Calculated properties

| crystal | space group | case | method | remark | result |
|---|---|---|---|---|---|
| AuCu3Sn4 | P-3m1, #164 | [11-20]–[1-100] shear strain: +2.4% | PBEsol+D3(BJ) | - | theoretical band gap 0.0 eV |
| NbO6Pb2Sc | Pmm2, #25 | uniaxially strained by +0.5% along [010] | MACE-MPA-0+D3(BJ) (machine-learned potential) | - | strain energy per atom 0.184 meV per atom; uniaxial stress (+ tensile, − compressive) 0.834 GPa |
| ordered NiS0.5Te0.5 | R3m, #160 | - | PBE+D3(BJ) | - | density of states N(E) averaged over approximately EF ± 0.2 eV 0.588 states/eV per atom; ⟨vF⟩ 5.088 10⁵ m/s |
| AsFH4 | P6_3mc, #186 | - | DFT-PBE | doubtful | direction-averaged hole mass mh (harmonic mean) 4.180 mₑ |
| Ba2O6SnTi | P4/mmm, #123 | ε_biax = +1% in the (001) plane | DFT (r2SCAN) | - | atomic volume 14 Å³/atom |
| CuHf5Sn3 | P6_3/mcm, #193 | ε_biax = +1% in the (0001) plane | DFT-PBE | - | density of states N(E) averaged over approximately EF ± 0.4 eV 0.701 states/eV per atom |
| Sr2HfSnO6 | I4/m | - | DFT (r2SCAN) | - | theoretical minimum direct energy gap 4.590 eV |
| CdHfO7Si2 | C2, #5 | - | DFT-PBE | - | atomic volume 13 Å³/atom |
| Cs2S4Si | C2/m, #12 | - | DFT-PBE | - | direction-averaged hole mass mh (harmonic mean) 1.967 mₑ |
| HfS2Se2Zr | P1, #1 | P1-ordered, unlike-pair fraction 50% | DFT-PBE | - | atomic volume 33 Å³/atom |
| AsMnPt | F-43m, #216 | nonmagnetic calculation | DFT (LDA) | doubtful: it includes the strain energy of another functional's geometry | energy difference ΔE with respect to the ferromagnetically initialised state 1403 meV per Mn atom |
| PtSb | P63/mmc | on the lattice of NiSb | LDA (VWN) | - | density of states N(E) averaged over approximately EF ± 0.2 eV 0.329 states/eV per atom; ⟨vF⟩ 8.629 10⁵ m/s |
| Au2Mn | I4/mmm, #139 | ε_biax = +0.8% in the (001) plane | DFT-PBEsol | - | atomic volume 16 Å³/atom |
| AlIn2N4Sc | P2/m, #10 | ε_biax = +2% in the (001) plane | hybrid DFT (HSE06) | doubtful: it includes the strain energy of another functional's geometry | strain energy per atom 25.68 meV per atom |
| NiPt3Si8Ti4 | Pm, #6 | uniaxially strained by -2% along [001] | DFT-PBE | - | density of states N(E) averaged over approximately EF ± 0.4 eV 0.583 states/eV per atom; strain energy per atom 2.509 meV per atom; uniaxial stress (+ tensile, − compressive) -2.766 GPa |
| GeIrRuSi | P2_1, #4 | - | PET-OMat-S (machine-learned potential) | - | lowest q = 0 optical phonon frequency ν_opt (minus sign if imaginary) 92.42 cm-1 |